Crystal & Space group & Method & Theoretical band gap [eV] \\
\hline
rhombohedral Rb$_2$EuC$_2$O$_6$ & #166 & HSE06 & 2.77 \\
tetragonal CuIrTi$_4$ & #123 & r²SCAN & 0.00 \\
rhombohedral Sc$_3$MnAg$_3$S$_8$ & #166 & HSE06 & 0.74 \\
orthorhombic Ir$_{11}$Mg$_6$B$_5$ & #25 & r²SCAN & 0.00 \\
K9Y3Si12O32F2 & P-1 & r²SCAN & 5.42 \\
Ra2MgPuO6 & Fm-3m & HSE06 & 2.70 \\
triclinic V$_2$OF$_5$ & #1 & r²SCAN+U & 1.33 \\
monoclinic InMnF$_5$ & #15 & HSE06 & 3.74 \\
Sr3Ca5Mn5Ti3O24 & P1 & r²SCAN+U & 1.27 \\
trigonal Cs$_3$LaAs$_2$O$_8$ & #164 & HSE06 & 5.89 \\
tetragonal Ga$_2$Ru$_3$Ti & #123 & r²SCAN & 0.00 \\
orthorhombic Ru$_2$Y$_7$Se$_2$ & #44 & r²SCAN & 0.00 \\